## the reaction CH3CH* → CH2CH* + H* on Ru(0001)
rev-vdW-DF2 results
remark: not checked against measurements
reaction energy E_rxn, non-interacting separate adsorbates: -0.31 eV

## formation of adsorbed fluorine and hydrogen atoms from adsorbed HF on silicon-terminated hexagonal MoSi2(10-11)
optB88-vdW//rev-vdW-DF2 results
remark: not checked against measurements
reaction energy E_rxn, non-interacting separate adsorbates: -1.50 eV